{"compound": "Pd3InSn", "space_group": "C2/m", "method": "DFT (r2SCAN)", "shortest distance between two atoms [Å]": 2.677}
{"compound": "indium sulfide", "space_group": "#11", "method": "DFT (PBEsol)", "shortest distance between two atoms [Å]": 2.516}
{"compound": "Ga5AlN3Sb3", "space_group": "#8", "method": "hybrid DFT (HSE06)", "shortest distance between two atoms [Å]": 1.847}
{"compound": "NaAuI3", "space_group": "#12", "method": "DFT (r2SCAN)", "shortest distance between two atoms [Å]": 2.609}
{"compound": "Ta5WC6", "space_group": "#12", "method": "DFT (r2SCAN)", "shortest distance between two atoms [Å]": 2.194}
{"compound": "PdAu2Zn6", "space_group": "#12", "method": "DFT (r2SCAN)", "shortest distance between two atoms [Å]": 2.628}
{"compound": "Ba3Ag4Sn2", "space_group": "C2/m", "method": "DFT (PBEsol)", "shortest distance between two atoms [Å]": 2.723}
{"compound": "Pb4SSe3", "space_group": "C2/m", "method": "DFT (r2SCAN)", "shortest distance between two atoms [Å]": 3.011}
{"compound": "TlInTiF6", "space_group": "#8", "method": "DFT (r2SCAN)", "shortest distance between two atoms [Å]": 1.843}
{"compound": "NaAuSe2", "space_group": "P21/c", "method": "DFT (r2SCAN)", "shortest distance between two atoms [Å]": 2.473}
{"compound": "TiV6Mn2", "space_group": "#12", "method": "DFT (r2SCAN)", "shortest distance between two atoms [Å]": 2.426}
{"compound": "Au4Ag7Sb", "space_group": "#12", "method": "DFT (r2SCAN)", "shortest distance between two atoms [Å]": 2.872}
{"compound": "Ag2InSe2S", "space_group": "#9", "method": "DFT (r2SCAN)", "shortest distance between two atoms [Å]": 2.462}
{"compound": "RbGaP", "space_group": "#12", "method": "hybrid DFT (HSE06)", "shortest distance between two atoms [Å]": 2.461}
{"compound": "SrPt2In2", "space_group": "#12", "method": "DFT (r2SCAN)", "shortest distance between two atoms [Å]": 2.722}
{"compound": "La6GeSe5", "space_group": "#12", "method": "DFT (r2SCAN)", "shortest distance between two atoms [Å]": 3.014}
{"compound": "Y4N2STe2", "space_group": "C2/m", "method": "hybrid DFT (HSE06)", "shortest distance between two atoms [Å]": 2.130}
{"compound": "SrZn3", "space_group": "#12", "method": "DFT (r2SCAN)", "shortest distance between two atoms [Å]": 2.634}
{"compound": "PtPdTe2Se2", "space_group": "P21/c", "method": "DFT (r2SCAN)", "shortest distance between two atoms [Å]": 2.574}
{"compound": "CoPS", "space_group": "P21/c", "method": "DFT (r2SCAN)", "shortest distance between two atoms [Å]": 2.179}
{"compound": "In2Cu2Sn", "space_group": "#15", "method": "DFT (PBEsol)", "shortest distance between two atoms [Å]": 2.505}
{"compound": "BaAuBiSe3", "space_group": "#11", "method": "DFT (PBEsol)", "shortest distance between two atoms [Å]": 2.685}
{"compound": "Sc2AlNbO7", "space_group": "#8", "method": "hybrid DFT (HSE06)", "shortest distance between two atoms [Å]": 1.773}
{"compound": "Ba2CuP2O8", "space_group": "#12", "method": "hybrid DFT (HSE06)", "remark": "not the ground state", "shortest distance between two atoms [Å]": 1.515}
{"compound": "Co6Cu", "space_group": "C2/m", "method": "DFT (PBEsol)", "shortest distance between two atoms [Å]": 2.420}
{"compound": "ScInCrF6", "space_group": "#5", "method": "hybrid DFT (HSE06)", "shortest distance between two atoms [Å]": 1.977}
{"compound": "MgAgF4", "space_group": "P21/c", "method": "DFT (r2SCAN)", "shortest distance between two atoms [Å]": 1.968}
{"compound": "Ga3Al2P4Sb", "space_group": "#8", "method": "hybrid DFT (HSE06)", "shortest distance between two atoms [Å]": 2.361}
{"compound": "Pd2AgSn8", "space_group": "#12", "method": "DFT (r2SCAN)", "shortest distance between two atoms [Å]": 2.724}
{"compound": "Co2Ag2Cu", "space_group": "#12", "method": "DFT (PBEsol)", "shortest distance between two atoms [Å]": 2.309}
{"compound": "Ag3Sn4", "space_group": "#12", "method": "DFT (r2SCAN)", "shortest distance between two atoms [Å]": 2.837}
{"compound": "Y2VAsO8", "space_group": "#119", "method": "hybrid DFT (HSE06)", "remark": "doubtful: two programs disagree under PBEsol", "shortest distance between two atoms [Å]": 1.690}